First-principles data

MoAgCl6 (space group R-3), ε = +2% along [1-100], all other strain components zero; PBEsol; theoretical band gap Eg 0.0 eV
BaCaMnO4 (space group I4mm), uniaxially strained by +1.5% along [001]; r2SCANh; theoretical band gap Eg 1.9 eV
Sr2TiBiSe6 (space group R-3); HSE06; theoretical band gap Eg 0.0 eV
Ba4NiP (space group P2/m), keeping the Ba4PtP lattice; LDA; theoretical band gap Eg 0.0 eV
Mg3Hg2Zn3S8 (space group P3m1), keeping the Cd3Hg2Zn3S8 lattice; r²SCAN; theoretical band gap Eg 1.3 eV
In2GaTe2S (space group P4mm), 2 GPa; r2SCAN+D3(BJ); theoretical band gap Eg 0.0 eV
Ni5Cu (space group P-6m2), +0.75% biaxial strain in the (0001) plane; LDA; theoretical band gap Eg 0.0 eV
Sr2PtCd3Ga4 (space group P-4m2), keeping the Sr2PtZn3Ga4 lattice; HSE06; theoretical band gap Eg 0.0 eV
GeSiO4 (space group I41md), +3% biaxial strain in the (001) plane, other dimensions held; GW (G₀W₀@PBE); theoretical band gap Eg 4.9 eV
TiAl3-type TaPd3, 20 GPa; PBEsol; theoretical band gap Eg 0.0 eV
BiSH (space group P3m1); HSE06+D3(BJ); theoretical band gap Eg 0.2 eV
SbIn3S4Te2 (space group Cm); mBJ; theoretical band gap Eg 2.2 eV